Calculated properties

Co$_2$NiMoO$_6$ in R3, rhombohedral was studied in DFT (PBEsol), where its net magnetic moment μ equals 0.39 Bohr magnetons per atom. Within MS2, BaRuSbO$_6$ in P312, trigonal is found to have a net magnetic moment μ of 0.33 Bohr magnetons per atom.